{"compound": "I-42d CdGeAs2 (110) on a P63/mmc WS2 (0001) substrate", "method": "r²SCAN+rVV10 with HSE06 band edges", "valence band discontinuity ΔEv (positive if higher in CdGeAs2) [eV]": 0.30, "conduction band discontinuity ΔEc (positive if higher in CdGeAs2) [eV]": -0.75}
{"compound": "Imma MgB7(011) on F-43m TaRuSb(110)", "method": "r²SCAN+rVV10 with HSE06 band edges", "valence band discontinuity ΔEv (positive if higher in MgB7) [eV]": -0.19, "conduction band discontinuity ΔEc (positive if higher in MgB7) [eV]": 0.71}
{"compound": "F-43m InAs (110) on a P-4m2 CdZnTe2 (112) [zincblende (110)] substrate", "method": "r²SCAN+rVV10 with dielectric-dependent hybrid r²SCAN band edges", "remark": "not checked against measurements", "valence band discontinuity ΔEv (positive if higher in InAs) [eV]": 0.20, "conduction band discontinuity ΔEc (positive if higher in InAs) [eV]": -1.32}
{"compound": "P-1 HfZrO4 (110) [baddeleyite (110)] on an I4/mmm Sr4P2O (101) substrate", "method": "r²SCAN+rVV10 with HSE06 band edges", "valence band discontinuity ΔEv (positive if higher in HfZrO4) [eV]": -2.68, "conduction band discontinuity ΔEc (positive if higher in HfZrO4) [eV]": 0.79}
{"compound": "I-42d CuInSe2 (110) on a F-43m GaAs (110) substrate", "method": "HSE06", "valence band discontinuity ΔEv (positive if higher in CuInSe2) [eV]": -0.21}
{"compound": "Pbam Pb3O4 (110) on a P42/nmc HfO2 (101) substrate", "method": "r²SCAN+rVV10 with HSE06 band edges", "valence band discontinuity ΔEv (positive if higher in Pb3O4) [eV]": 1.50, "conduction band discontinuity ΔEc (positive if higher in Pb3O4) [eV]": -3.06}
{"compound": "R-3m Sr2NBr (0001) on a P3121 BiPO4 (0001) substrate", "method": "r²SCAN+rVV10 with HSE06 band edges", "valence band discontinuity ΔEv (positive if higher in Sr2NBr) [eV]": 3.19}
{"compound": "R-3m Ca2Pt3O8(0001) on R-3m NiBr2(0001)", "method": "r²SCAN+rVV10 with HSE06 band edges", "valence band discontinuity ΔEv (positive if higher in Ca2Pt3O8) [eV]": 1.23, "conduction band discontinuity ΔEc (positive if higher in Ca2Pt3O8) [eV]": 0.91}
{"compound": "P-3m1 MgI2 (0001) on a R-3 ZnGeO3 (0001) substrate", "method": "r²SCAN+rVV10 with HSE06 band edges", "valence band discontinuity ΔEv (positive if higher in MgI2) [eV]": 0.44, "conduction band discontinuity ΔEc (positive if higher in MgI2) [eV]": 0.12}
{"compound": "Pm-3m SrTiO3 (110) on a F-43m YNiSb (110) substrate", "method": "r²SCAN+rVV10 with HSE06 band edges", "valence band discontinuity ΔEv (positive if higher in SrTiO3) [eV]": -3.16, "conduction band discontinuity ΔEc (positive if higher in SrTiO3) [eV]": -0.23}
{"compound": "F-43m InSb(110) on Pnma LaRhO3(001)", "method": "r²SCAN+rVV10 with HSE06 band edges", "valence band discontinuity ΔEv (positive if higher in InSb) [eV]": 0.70, "conduction band discontinuity ΔEc (positive if higher in InSb) [eV]": -1.35}
{"compound": "F-43m GaAs (110) on a Fd-3m Si (110) substrate", "method": "HSE06", "valence band discontinuity ΔEv (positive if higher in GaAs) [eV]": 0.10, "experiment": "the interface of Si with GaAs: valence band offset = 0.05 eV (in size, GaAs layer deposited on Si, strain state unknown)"}